Computed values

r2SCAN ΔSCF on r2SCAN+rVV10 geometries predicts that an F atom (bonded to Mo; F-Mo 1.82 Å; one of 4 alike) of intact adsorbed MoF6 on fluorinated monoclinic HfO2(-111) surface (18.3 F/nm²) (coverage 0.76 × 10¹⁴ cm⁻²) (remark: its lab check passed, but had no case like this; the surface is metastable, as it has a lower form; a bond of the surface opens; less sure, as electrons probably drifted into a level that the hole pulls down) has a F 1s core ionization energy (relative to the vacuum level of the surface with no adsorbate, calibrated using one experimental peak) of 693.10 eV. PBEsol ΔSCF on r2SCAN+rVV10 geometries gives an F atom (bonded to C; one of 2 alike) of intact adsorbed CF2 on bare (0001) surface of α-Al2O3 (coverage 0.73 × 10¹⁴ cm⁻²) (remark: its lab check passed, but had no case like this; at best metastable, as a reacted form is lower; less sure, as electrons probably drifted into a level that the hole pulls down) a F 1s core ionization energy (relative to the vacuum level of the surface with no adsorbate, calibrated using one experimental peak) of 693.54 eV. HSE06 ΔSCF on r2SCAN+rVV10 geometries gives an F atom (in a molecule with no bond to the surface; bonded to Cl) of intact adsorbed ClF3 on α-cristobalite SiO2 (101) with a trimethylsiloxy grafting density of 2.4 nm⁻² and a surface OH density of 2.4 nm⁻² (coverage 0.61 × 10¹⁴ cm⁻²) (remark: its lab check passed, but had no case like this; one of several forms of this termination; at best metastable, as a reacted form is lower; less sure, as electrons probably drifted into a level that the hole pulls down; a charge-transfer final state, so the main line may lie higher) a F 1s core ionization energy (relative to the vacuum level of the surface with no adsorbate, calibrated using one experimental peak) of 692.34 eV.